Simulation summary

Q: What does vdW-DF-cx give for a neutral O interstitial in ZrTa4C5 [I4/m] (30-atom cell)?
A: The N(E) within ~0.4 eV of EF is 0.279 states/eV per atom.

Task: estimate the PBE result for the (10-10) surface of L11 CoPt [R-3m] (6.2 Å film).
Answer: average nearest-neighbor distance 2.506 Å, film thickness measured between the outermost atomic centers 5.092 Å and shortest nearest-neighbor distance 2.415 Å

Q: What does HSE06@PBE give for Bi2O2Se(101) surface [I4/mmm] (11.1 Å film)?
A: The computed E_gap is 2.12 eV.

Task: estimate the PBE result for B20-type RhGe (remark: doubtful).
Answer: N(E) within ~0.4 eV of EF 0.318 states/eV per atom

Q: What does PBE give for neutral antisite Na on the Li sublattice in LiNaAg2O2 [C2/c] (24-atom cell, from the pure elements)?
A: The energy of formation is 0.69 eV.

Q: What does PBEsol give for TiNbO4 [Cmmm]?
A: The N(E) within ~0.2 eV of EF is 0.562 states/eV per atom.

Q: What does PBE+D3(BJ) give for a nanosheet of ZrSnS2Se2 [Pm] (2 layers) (remark: doubtful)?
A: The WF is 5.86 eV.

Q: What does PBEsol give for an O substitutional on N (next to 4 Al and 2 Sc) in Sc3Al2N5 [I4/mmm] (10% O)?
A: The cell parameter a is 3.082 Å, the cell length c is 21.48 Å, the avg. dopant–NN distance (6 neighbors) is 2.183 Å and the relative change in volume per atom is -0.056 %.